Calculated properties

AuAg5 in P-62m, (10-10) surface, 4.3 Å film by GAM (remark: doubtful) → work function 4.22 eV
SrCaGeO4 in Cmcm, orthorhombic by rigid-ion Morse (force field) → volume 12.4 Å³ per atom
yttrium zinc antimonide (Y2ZnSb4) in P-4m2, tetragonal by HISS → density of states within about 0.4 eV of the Fermi level 0.223 states/eV per atom
CuBSe2 in C2/m, As substituting for Se (4-fold site), 1 in 16 by PBEsol → density of states within about 0.4 eV of the Fermi level 0.249 states/eV per atom
orthorhombic CaTiO3 in Pnma, Zr substituting for Ti, 1 in 8 by r2SCAN → lattice constant a 5.501 Å, lattice constant b 7.670 Å, lattice constant c 5.392 Å, mean distance from the doped site to its 6 nearest neighbours 2.064 Å, change in volume per atom 2.106 %
Ga4B2N4AsP in Cm, monoclinic by HSE06 → calculated band gap 1.84 eV
hafnium tungsten oxide (HfWO4) in I41md, tetragonal, (110) facet, film thickness 9.6 Å by WC (remark: doubtful: the gap is so narrow that the bands may be crossed or inverted) → calculated smallest direct gap 0.092 eV
Sr-Ca-Zn-Sn compound Sr2CaZn3Sn4 in P-4m2, tetragonal, V_Sn (q = 0) defect (site 1 of 3), calculated in a cell of 30 atoms by AM05 → density of states within about 0.4 eV of the Fermi level 0.298 states/eV per atom